Simulation summary

Formula, System, Method, Remark, Highest filled level relative to the wurtzite film's (aligned at the anions) [eV], Lowest empty level relative to the wurtzite film's (aligned at the anions) [eV]
planar-constrained hexagonal h-GaN with 16.7% of the cations replaced by Mg and 16.7% by Si, "in-plane cell vectors of the wurtzite phase's (0001) plane scaled by +2% biaxial strain, one special quasi-random Ga32Mg8Si8N48 cell", HSE06 on r²SCAN+rVV10 geometries, not checked against measurements, 0.33, 0.30
"layered hexagonal phase of GaN with a gadolinium cation fraction of 33.3%, constrained to stay flat", "in-plane cell vectors of the wurtzite phase's (0001) plane scaled by -3% biaxial strain, one special quasi-random Ga32Gd16N48 cell", HSE06 on r²SCAN+rVV10 geometries, not checked against measurements; 4f levels left out, 0.47, -0.48
planar-constrained hexagonal h-AlN with 8.33% of the cations replaced by Mg and 8.33% by Hf, "in-plane cell vectors of the wurtzite phase's (0001) plane scaled by +2% biaxial strain, one special quasi-random Al40Mg4Hf4N48 cell", HSE06 on r²SCAN+rVV10 geometries, not checked against measurements, 0.93, 0.20